Calculated properties

Co2PdNi6 in C2/m | LDA | average DOS within approximately ±0.2 eV of the Fermi level 1.256 states/eV per atom | spin polarization ratio near the Fermi energy -73.16 % | maximum spin magnetic moment on a single atom 1.670 μ_B
Hf3Cu(110) surface in P4/mmm, 4.4 Å thick film | r²SCAN | average DOS within approximately ±0.2 eV of the Fermi level 0.862 states/eV per atom
CaSn2Bi2(10-11) surface in R-3m, 11.6 Å thick film | r²SCAN | average DOS within approximately ±0.2 eV of the Fermi level 0.419 states/eV per atom
Zr2TiSe3Te3 in Cm, sheet, 1 layer | r²SCAN+D3(BJ)+SOC | average DOS within approximately ±0.2 eV of the Fermi level 0.246 states/eV per atom
HfIr2Zn in Fm-3m | r²SCAN | average DOS within approximately ±0.2 eV of the Fermi level 0.096 states/eV per atom
MgCu3Zn2 in P63/mmc, (10-10) surface, 3.6 Å film | HSE (remark: doubtful) | average DOS within approximately ±0.2 eV of the Fermi level 0.271 states/eV per atom
Sc3Se2S2 in C2/m, (001) surface, 6.4 Å film | GGA-PBEsol | average DOS within approximately ±0.2 eV of the Fermi level 0.380 states/eV per atom
SrAg2SbAs in P4/nmm | r²SCAN (remark: doubtful) | average DOS within approximately ±0.2 eV of the Fermi level 0.408 states/eV per atom
Ni2SeTe2(001) surface in P-1, 9.9 Å thick film | BLYP | average DOS within approximately ±0.2 eV of the Fermi level 0.694 states/eV per atom
ordered IrIn0.5Ga0.5(110) surface in P4/mmm, 12.6 Å thick film | OFR2 | average DOS within approximately ±0.2 eV of the Fermi level 0.535 states/eV per atom
IrAl2(001) surface in Cmcm, 7.1 Å thick film | GGA-PBEsol | average DOS within approximately ±0.2 eV of the Fermi level 0.453 states/eV per atom
Hf3NbN4 in R-3m, (11-20) surface, 6.3 Å film | r²SCAN+rVV10 | average DOS within approximately ±0.2 eV of the Fermi level 0.463 states/eV per atom
RuCoNiAl, thin film exposing the (100) face, around 7 angstroms thick, outermost aluminum swapped out for iridium | HSE | average DOS within approximately ±0.2 eV of the Fermi level 0.317 states/eV per atom | spin polarization ratio near the Fermi energy -10.99 % | maximum spin magnetic moment on a single atom 2.208 μ_B
Pt2Ag(100) surface in P21/m, 8.1 Å thick film | HISS+SOC | average DOS within approximately ±0.2 eV of the Fermi level 0.595 states/eV per atom
LaGaAl3 in I4mm, (100) surface, 6.4 Å film | r²SCAN | average DOS within approximately ±0.2 eV of the Fermi level 0.272 states/eV per atom
Sr3In4Ge2(110) surface in C2/m, 12.9 Å thick film | GGA-PBEsol | average DOS within approximately ±0.2 eV of the Fermi level 0.271 states/eV per atom
Sc5GeTe4(100) surface in I4/m, 4.6 Å thick film | HSE03 | average DOS within approximately ±0.2 eV of the Fermi level 0.478 states/eV per atom
PtNiAgAl3 in P3m1, (11-20) surface, 8.6 Å film | EV93 | average DOS within approximately ±0.2 eV of the Fermi level 0.432 states/eV per atom
Au6Ag5Cu(001) surface in Immm, 12.1 Å thick film | GGA-PBEsol (remark: doubtful) | average DOS within approximately ±0.2 eV of the Fermi level 0.303 states/eV per atom
Ir2Rh in I41/amd, (001) surface, 11.4 Å film | TASK | average DOS within approximately ±0.2 eV of the Fermi level 1.069 states/eV per atom
V4AlC2P in P-6m2 | r²SCAN | average DOS within approximately ±0.2 eV of the Fermi level 0.448 states/eV per atom
BaLaSi2(100) surface in Cmcm, 6.8 Å thick film | r²SCAN+rVV10 | average DOS within approximately ±0.2 eV of the Fermi level 0.822 states/eV per atom
Sr2NiCu in R3m | GGA-PBEsol | average DOS within approximately ±0.2 eV of the Fermi level 0.753 states/eV per atom | average electron speed at the Fermi level 3.720 10⁵ m/s | Hill-averaged shear modulus G_H 11.55 GPa | isotropic Young's modulus in the Voigt–Reuss–Hill (VRH) scheme 30.26 GPa | C11 65.15 GPa | C12 25.45 GPa
A15 Fe in Pm-3n | r²SCAN+rVV10 | average DOS within approximately ±0.2 eV of the Fermi level 0.766 states/eV per atom | spin polarization ratio near the Fermi energy -67.77 % | maximum spin magnetic moment on a single atom 2.821 μ_B [experimental value: Fe (γ, Fm-3m): ordered moment 0.7 μB (for Fe, neutron diffraction)]